DFT results

Compound & Case & Theory & Remark & Result \\
\hline
bare Mo(110) surface & Mo(CO)6 adsorbed on a full inhibitor layer of acetylacetone (enol) (bound by Hacac → C5H7O2* + ½ H2; 3.3 per nm²), less one molecule per cell,, at a gas pressure of 10 Pa, in a 1.54 nm² simulation cell & transition-state theory on rev-vdW-DF2//r2SCAN+rVV10 & not checked against measurements; with estimated vibrations & log10 of the equilibrium fractional coverage by the intact molecule, ignoring reactions (250 °C) -9.4 \\
clean TiN(100) surface & MoOF4 adsorbed on a full inhibitor layer of bis(dimethylamino)dimethylsilane (bound by SiMe2(NMe2)2 → SiC4H12N* + C2H6N*; 1.1 per nm²), at a gas pressure of 10 Pa, in a 1.78 nm² simulation cell & transition-state theory on rev-vdW-DF2//r2SCAN+rVV10 & not checked against measurements; its electronic state is in doubt; with estimated vibrations & log10 of the equilibrium fractional coverage by the intact molecule, ignoring reactions (400 °C) 0.0 \\
amorphous Al2O3 with 7.2 OH per nm² & MoF6 adsorbed on a full inhibitor layer of acetic acid (bound by AcOH + OH* → C2H3O2* + H2O; 5.4 per nm²), 1.11 nm² cell, gas at 10 Pa & transition-state theory on HSE06-D3(BJ)//r2SCAN+rVV10 & not checked against measurements; one patch of a glass that a learned potential made; the reference layer relaxed to a lower form; the slab has a lower form; with estimated vibrations & log10 of the equilibrium fractional coverage by the intact molecule, ignoring reactions (400 °C) -12.0 \\
amorphous Si3N4 with 4.3 NH2 and 4.3 NH per nm² & SiH2I2 adsorbed, 1.16 nm² cell, gas at 10 Pa & transition-state theory on r2SCAN+rVV10 & not checked against measurements; one patch of a glass that a learned potential made; the adsorbed molecule has a nearly broken bond; the slab has a lower form & log10 of the equilibrium fractional coverage by the intact molecule, ignoring reactions (250 °C) -4.9 \\